ZnSn3O4 (P4mm) by HSE06@PBE → computed bandgap 1.75 eV
Li2TeI6 (R-3) by rVV10 → elastic stiffness c13 10.04 GPa, elastic stiffness c33 25.87 GPa, elastic stiffness c44 7.40 GPa, Poisson's ratio (Voigt–Reuss–Hill average) 0.275
Ni3N (P6322) by MACE-MPA-0 (machine-learned potential) → VRH shear modulus G 63.84 GPa, Hill Young's modulus EH 173.1 GPa, elastic stiffness c11 282.1 GPa, elastic stiffness c12 158.9 GPa, elastic stiffness c13 152.9 GPa, elastic stiffness c33 304.4 GPa
AuCd4 (I4/m), same cell size and shape as AuAg4 by SevenNet-l3i5 (machine-learned potential) → bulk elastic modulus 137 GPa